Calculated properties

| Formula | Symmetry | Case | Functional | Remark | ω_max(Γ) [cm-1] |
|---|---|---|---|---|---|
| trigonal In3GaSe3S | P3m1 | -4.5% (0001) biaxial strain, out-of-plane dimension fixed | PET-OMat-S+D3(BJ) (machine-learned potential) | without LO-TO splitting | 301 |
| tetragonal InPS4 | I-4 | under biaxial strain of -1% in the (001) plane | PBE | without LO-TO splitting | 526 |
| Fe2Ru3Ni3 | Pmmm | - | PET-OMat-S (machine-learned potential) | without LO-TO splitting | 249 |
| monoclinic CSi2O6 | C2 | - | PBEsol | without LO-TO splitting | 1166 |
| monoclinic Ge2Bi2Te5 | Cm | - | SevenNet-l3i5 (machine-learned potential) | without LO-TO splitting | 155 |
| Co2PBr | P-6m2 | -0.5% biaxial strain in the (0001) plane | PBE | without LO-TO splitting | 407 |
| orthorhombic KAg2Cl3 | Immm | - | LDA | without LO-TO splitting | 264 |
| rhombohedral In2CN | R-3m | - | MACE-MPA-0 (machine-learned potential) | without LO-TO splitting | 441 |
| Hg2SnF6 | P-31m | - | SevenNet-0 (machine-learned potential) | without LO-TO splitting | 293 |
| rhombohedral BaAl2ZrO6 | R32 | external pressure of 4 GPa | PET-OMAD-S (machine-learned potential) | without LO-TO splitting | 765 |
| trigonal MnFe2 | P-3m1 | -4.5% (0001) biaxial strain, out-of-plane dimension fixed | MEAM (force field) | without LO-TO splitting | 260 |
| WMoS4 | - | freestanding sheet, in-plane uniaxial ε = +3%, ⊥ shortest lattice translation | PET-OMat-S (machine-learned potential) | without LO-TO splitting | 441 |
| trigonal Li2MnN2 | P-3m1 | uniaxially strained by +1.5% along [1-100] | PET-OMat-S (machine-learned potential) | without LO-TO splitting | 660 |
| rhombohedral Ge2SSe | R-3m | - | PBE | without LO-TO splitting | 191 |
| L12 TaIr3 | - | - | r2SCAN | without LO-TO splitting | 179 |
| LuSc2N3 | Immm | +1.6% uniaxial strain along [001] | PBE | without LO-TO splitting | 530 |